First-principles data

r²SCAN predicts that lanthanum oxyhydroxide (P21/m) has a mean Bader basin volume V_Bader of La of 19.0 Å3, a mean Bader basin volume V_Bader of O of 15.8 Å3 and a mean Bader basin volume V_Bader of H of 3.1 Å3.
r²SCAN predicts that SrCaCu2Zn2 (P-3m1) has a mean Bader basin volume V_Bader of Sr of 20.7 Å3, a mean Bader basin volume V_Bader of Ca of 14.2 Å3, a mean Bader basin volume V_Bader of Cu of 24.5 Å3 and a mean Bader basin volume V_Bader of Zn of 24.0 Å3.
r²SCAN gives LaCu2SiP (I4mm) a mean Bader basin volume V_Bader of La of 20.2 Å3, a mean Bader basin volume V_Bader of Cu of 13.5 Å3, a mean Bader basin volume V_Bader of Si of 15.8 Å3 and a mean Bader basin volume V_Bader of P of 20.5 Å3.
r2SCAN+U predicts that LuPu2O4 (Fd-3m) has a mean Bader basin volume V_Bader of Lu of 15.1 Å3, a mean Bader basin volume V_Bader of Pu of 19.4 Å3 and a mean Bader basin volume V_Bader of O of 15.8 Å3.
r2SCAN+rVV10 predicts that KCeAgTe4 (Pmmn) has a mean Bader basin volume V_Bader of K of 21.1 Å3, a mean Bader basin volume V_Bader of Ag of 21.3 Å3, a mean Bader basin volume V_Bader of Ce of 21.6 Å3 and a mean Bader basin volume V_Bader of Te of 37.5 Å3.
r²SCAN gives Sr2Ag3GaSn4 (P-4m2) a mean Bader basin volume V_Bader of Sr of 20.8 Å3, a mean Bader basin volume V_Bader of Ag of 24.8 Å3, a mean Bader basin volume V_Bader of Ga of 21.9 Å3 and a mean Bader basin volume V_Bader of Sn of 28.9 Å3.
r²SCAN gives VIr3 (Pmmn) a mean Bader basin volume V_Bader of V of 8.4 Å3 and a mean Bader basin volume V_Bader of Ir of 15.6 Å3.
r²SCAN predicts that aluminum tungstate (Pbcn) has a mean Bader basin volume V_Bader of Al of 3.2 Å3, a mean Bader basin volume V_Bader of W of 11.9 Å3 and a mean Bader basin volume V_Bader of O of 17.3 Å3.
r2SCAN+rVV10 predicts that C4H11B10ClNO3Re (P1) has a mean Bader basin volume V_Bader of Cl of 32.9 Å3.
r²SCAN predicts that Sc2AuZn (Fm-3m) has a mean Bader basin volume V_Bader of Sc of 11.5 Å3, a mean Bader basin volume V_Bader of Au of 30.8 Å3 and a mean Bader basin volume V_Bader of Zn of 22.0 Å3.
r2SCAN+rVV10 gives C12H22CaO14 (C2) a mean Bader basin volume V_Bader of Ca of 11.1 Å3, a mean Bader basin volume V_Bader of H of 4.1 Å3, a mean Bader basin volume V_Bader of C of 6.0 Å3 and a mean Bader basin volume V_Bader of O of 14.9 Å3.
r²SCAN gives Li2CdO2 (P-3m1) a mean Bader basin volume V_Bader of Li of 2.9 Å3, a mean Bader basin volume V_Bader of Cd of 14.2 Å3 and a mean Bader basin volume V_Bader of O of 15.3 Å3.